Computed values

SiC (space group P63mc), Cr_Si at the Si core of the vacancy-type Frank partial dislocation, 4H polytype, b = 1/4[0001], u = ⟨11-20⟩, stacking-fault plane (0001), lowest-energy core model found, linear defect density 1 per 12.3 Å / HSE06 on r2SCAN geometries (remark: not checked against measurements) / most stable charge state (at the core, Fermi level at mid-gap) -1 e / most stable charge state (in the bulk, Fermi level at mid-gap) 0.00 e / transition level above the bulk valence band (0/-1, at the core) 1.41 eV / transition level above the bulk valence band (+1/0, in the bulk) 0.03 eV / transition level above the bulk valence band (0/-1, in the bulk) 2.38 eV / transition level above the bulk valence band (-1/-2, in the bulk) 3.01 eV
InP (space group F-43m), Si_In at the P-core Lomer edge dislocation, Burgers vector 1/2⟨110⟩, line along ⟨110⟩, glide plane (001), core structure: 5/7 ring, one defect per 16.7 Å of line / HSE06 on r2SCAN geometries (remark: not checked against measurements; the crystal between the cell's cores is strongly sheared) / most stable charge state (at the core, Fermi level at mid-gap) 1 e / most stable charge state (in the bulk, Fermi level at mid-gap) 1 e
Ti atom inserted into amorphous Al2O3, midgap Fermi level / r2SCAN+rVV10 on r2SCAN geometries (remark: not checked against measurements; a learned potential made the glass) / most stable charge state 3 e
interstitial Mg in a-SiCN:H with 21 at.% H, midgap Fermi level / HSE06 on r2SCAN geometries (remark: not checked against measurements; the glass is a bond-switching model; no lower charge was tried; the guest binds to a flaw of the glass in some cells) / most stable charge state 0.00 e
CdTe (space group F-43m), N on Te's site at the Cd core of the 30° Shockley partial, Burgers vector 1/6⟨112⟩, line along ⟨110⟩, glide plane (111), core structure: glide set, unreconstructed, one defect per 18.5 Å of line / HSE06 on r2SCAN geometries (remark: not checked against measurements) / most stable charge state (at the core, Fermi level at mid-gap) -1 e / most stable charge state (in the bulk, Fermi level at mid-gap) -1 e
Ir atom inserted into amorphous La2O3, midgap Fermi level / r2SCAN+rVV10 on r2SCAN geometries (remark: not checked against measurements; a learned potential made the glass) / most stable charge state 1 e
Si (space group Fd-3m), interstitial arsenic atom at a 30° Shockley partial dislocation, Burgers vector 1/6⟨112⟩, line along ⟨110⟩, glide plane (111), core structure: glide set, with its core atoms paired along the line, one defect per 15.4 Å of line / HSE06 on r2SCAN geometries (remark: not checked against measurements) / most stable charge state (at the core, Fermi level at mid-gap) 0.00 e / most stable charge state (in the bulk, Fermi level at mid-gap) 0.00 e / transition level above the bulk valence band (0/-1, at the core) 0.70 eV / transition level above the bulk valence band (+3/0, in the bulk) 0.36 eV / transition level above the bulk valence band (0/-1, in the bulk) 0.81 eV
GaAs (space group F-43m), Ni_Ga substitutional defect in the Ga core of a pure-edge Lomer dislocation, Burgers vector 1/2⟨110⟩, line along ⟨110⟩, glide plane (001), core structure: 5/7 ring, one defect per 16.0 Å of line / HSE06 on r2SCAN geometries (remark: not checked against measurements; the crystal between the cell's cores is strongly sheared) / most stable charge state (at the core, Fermi level 47% of the way up the gap) -1 e / most stable charge state (in the bulk, Fermi level 47% of the way up the gap) -1 e / transition level above the bulk valence band (0/-1, in the bulk) 0.11 eV / transition level above the bulk valence band (-1/-2, in the bulk) 1.26 eV
Mo atom inserted into amorphous As2Se3, midgap Fermi level / r2SCAN+rVV10 on r2SCAN geometries (remark: the same calculation in r2SCAN missed its lab check; a learned potential made the glass; no lower charge was tried; the guest binds to a flaw of the glass in some cells) / most stable charge state 0.00 e
AlSb (space group F-43m), Sb-site C at the 30° Al-core Shockley partial, Burgers vector 1/6⟨112⟩, line along ⟨110⟩, glide plane (111), core structure: glide set, with its core atoms paired along the line, one defect per 17.5 Å of line / HSE06 on r2SCAN geometries (remark: not checked against measurements) / most stable charge state (at the core, Fermi level at mid-gap) -1 e / most stable charge state (in the bulk, Fermi level at mid-gap) -1 e
an extra Y atom in fluorosilicate glass (SiOF) with 7% F, Fermi level at mid-gap / HSE06 on r2SCAN geometries (remark: not checked against measurements; the glass is a bond-switching model) / most stable charge state 1 e
Sr atom inserted into amorphous Ta2O5, midgap Fermi level / r2SCAN (remark: not checked against measurements; a learned potential made the glass) / most stable charge state 2 e
Ti atom inserted into amorphous Si4O5N2, midgap Fermi level / r2SCAN (remark: not checked against measurements; a learned potential made the glass; no lower charge was tried) / most stable charge state 0.00 e
interstitial Ge in a-SiOₓ with stoichiometry parameter x = 1.5, midgap Fermi level / r2SCAN+rVV10 on r2SCAN geometries (remark: not checked against measurements; the glass is a bond-switching model; no lower charge was tried) / most stable charge state 0.00 e
interstitial Ga in a-SiOₓ with stoichiometry parameter x = 1.75, midgap Fermi level / PBEsol on r2SCAN geometries (remark: not checked against measurements; the glass is a bond-switching model) / most stable charge state 1 e